DFT results

CrB-type manganese monoboride by GGA-PBEsol (remark: without LO-TO splitting) → top zone-centre optical mode 752 cm^-1